formula & system & theory & remark & result \\
\hline
HBr* on Mo(110) & - & detailed balance with unit sticking on r2SCAN+rVV10//rev-vdW-DF2 & the same calculation in rev-vdW-DF2 missed its lab check on binding energies & base-10 logarithm of the desorption rate constant in s⁻¹ at 200 °C 9.0; base-10 logarithm of the desorption rate constant in s⁻¹ at 300 °C 9.9; base-10 logarithm of the desorption rate constant in s⁻¹ at 400 °C 10.6 \\
a-InGaZnO$_{4}$ & O atom (bonded to 2 In, 1 Ga and 1 Zn; 2.92 Å from the defect) at an O vacancy holding one H (charge -1; as H on metal; the missing O was bonded to 1 In, 1 Ga and 1 Zn; nearest metals Zn at 2.0 Å, In at 2.1 Å, Ga at 2.2 Å, Ga at 2.6 Å and Ga at 2.9 Å) & r2SCAN & not checked against measurements; a learned potential made the glass; it may ionize in a larger cell; metals trap two of the electrons, and in HSE06 such forms are almost never as stable as charge +1; without the cell's charged background, about 0.2 eV higher per unit of positive charge; with the core hole its sign may differ & initial-state contribution to the O 1s binding energy shift from the average over O atoms in the defect-free film 0.38 eV; initial-state chemical shift of the O 1s XPS binding energy from the same atom's defect-free value 0.03 eV \\
(101) surface of α-cristobalite SiO$_{2}$ with a single-silanol density of 4.9 nm⁻² & Hf atom (in C3H10HfNO2; bonded to 2 O and N, and to 2 O of the surface) of the adsorbed product of the step O-Hf(NEtMe)2(OH)* + H2O → O-Hf(NEtMe)(OH)2* + HNEtMe (earlier: Hf(NEtMe)4 binds at O-H and loses NEtMe as HNEtMe, then H2O replaces the grafted group's NEtMe with OH, releasing HNEtMe), surface coverage 0.61 nm⁻² & r2SCAN ΔSCF on r2SCAN+rVV10 geometries & its lab check passed, but had no case like this; its calibration, in a metal, may not carry over; the product may have lower forms; less sure for a transition metal in a compound & Hf 4f7/2 binding energy (referenced to the vacuum level of the adsorbate-free surface, calibrated to one measured line) 22.17 eV \\
charge-compensated La-doped tetragonal ZrO$_{2}$ (P42/nmc) with La on 6.25% of cation sites and vacancies on 1.56% of O sites & 0% biaxial strain relative to the polar phase's (001) plane, lowest-energy orientation for this phase, one Zr$_{30}$La$_{2}$O$_{63}$ SQS cell & PBEsol & not checked against measurements & average high-frequency dielectric constant ε$_{∞}$ 5.48 \\
clean TiN(100) & reaction MoOCl4 → MoOCl3* + Cl* at a full inhibitor layer of ethanol (bound by EtOH → C2H5O* + ½ H2; 6.7 per nm²), 1.78 nm² periodic slab model & r2SCAN+rVV10 & not checked against measurements; the adsorbed precursor is ionized, so this holds only at about one per cell & activation barrier from the adsorbed state 0.66 eV \\
baddeleyite-type HfO$_{2}$ & Ni$_\text{Hf}$, charge -1, spin 1/2, about C1 symmetry, nucleus: Hf with 7 O at 2.04 to 2.25 Å, 3.78 Å from the atom with the most spin & DD-PBE0 on HSE06 geometries & hardly checked against measurements for such a metal; the ground state is unsure; the isotropic part lacks core polarization & Hf-177 isotropic HFCC -4.16 MHz; axial hyperfine constant b of hafnium-177 with A∥ = a + 2b -0.92 MHz \\
conversion of CuO(Me-amd) adsorbed on Cu(111) into surface-bound Cu(Me-amd) and one oxygen adatom & Me-amd: N,N'-dimethylacetamidinate & rev-vdW-DF2 & this method missed its lab check & barrier height from the adsorbed reactant to the transition state 0.76 eV \\
wurtzite Al0.75Sc0.25N with In on 16.7% of the cation sites & stress-free, one quasi-random Al28Sc12In8N48 cell, single domain & r2SCAN & not checked against measurements & piezoelectric stress coefficient e$_{33}$ 1.87 C/m2; piezoelectric stress coefficient e$_{31}$ -0.64 C/m2; piezoelectric stress coefficient e$_{15}$ -0.30 C/m2; substrate-clamped piezoelectric coefficient (e$_{31}$,f) -1.55 C/m2 \\
gaseous iodoethane (EtI) & C atom (bonded to 2 H, C and I), isolated molecular species & HSE06 ΔSCF on r2SCAN+rVV10 geometries & - & C 1s core ionization energy (vacuum-level reference, calibrated using one measured peak) 291.66 eV; C 1s XPS peak shift in binding energy, referenced to C with 4 bonded H neighbours in CH$_{4}$ vapour 0.82 eV \\
Cl-covered Si(001)-2×1 with rebonded SB steps & reaction GeH4(g) + Cl* → GeH3* + HCl(g) (exchange with a surface group; the two bonds swap partners) at a surface Si atom that is rebonded to a step, 4.73 nm² cell & ωB97M-V//r2SCAN+rVV10 with a CCSD(T) cluster correction & not checked against measurements & adsorption energy before reaction, E(adsorbed) − E(separated) -0.31 eV; reaction energy from separated reactants to separated products 0.38 eV; ΔE$_{rxn}$ from the separated reactants to the adsorbed products, prior to desorption 0.32 eV; desorption energy of the gas-phase product 0.06 eV \\
amorphous InGaZnO_x (In/Ga/Zn molar ratio 2/1/2) & O atom (bonded to 2 In, 1 Ga and 1 Zn; 2.91 Å from the defect) at interstitial H (charge -1; as a hydroxyl; nearest metals Ga at 2.3 Å, In at 2.4 Å, In at 2.6 Å, Zn at 2.7 Å and In at 2.9 Å) & HSE06 on r2SCAN geometries & such values missed their lab check; a learned potential made the glass; metals trap two of the electrons, and in HSE06 such forms are almost never as stable as charge +1 & ¹⁷O QCC (C_Q) 1.30 MHz \\
amorphous In-Ga-Zn oxide (In:Ga:Zn = 1:3:6) & Zn atom (bonded to 3 O; 3.34 Å from the defect) at an O vacancy holding one H (charge -1; as H on metal; the missing O was bonded to 1 Ga and 2 Zn; nearest metals Ga at 1.5 Å, Zn at 1.7 Å, Zn at 1.8 Å, Zn at 2.7 Å and Ga at 3.3 Å) & LAK on r2SCAN geometries & such values missed their lab check; a learned potential made the glass; metals trap two of the electrons, and in HSE06 such forms are almost never as stable as charge +1 & C_Q(⁶⁷Zn) 57.4 MHz \\
the gas-phase reaction Si(CH3)2(N(CH3)2)2 + SiH(OSiH3)3 → SiH(CH3)2(N(CH3)2) + Si(OSiH3)3(N(CH3)2) & second reactant: a molecular model of a hydride; surface modeled: silica & PW6B95-D3(BJ)//ωB97X-D3(BJ) & not checked against measurements & 298 K reaction enthalpy -5.4 kJ mol⁻¹ \\
CH$_{3}$CH$_{2}$CH$_{2}$C(a) → CH$_{3}$CH$_{2}$CHC(a) + H(a) on the W(110) facet & - & RPBE//rev-vdW-DF2 & not checked against measurements & reaction energy with each species adsorbed separately 0.00 eV \\
Pt(111) with its terrace covered by 5.6 Cl per nm² & etch step *PtCl + *Cl → PtCl2(g) (the Pt is an adatom, and takes Cl from the terrace), in-plane supercell area: 1.07 nm2 & RPBE//r2SCAN+rVV10 & not checked against measurements; its electronic state is in doubt; the open-shell product is less sure; the saddle may be that of another motion & max_(i<j) (E$_{j}$ − E$_{i}$) along the reaction path, including desorption 1.62 eV \\
gaseous InHBr2 & name: dibromohydridoindium & ωB97X-D3(BJ) & - & ZPVE 0.212 eV \\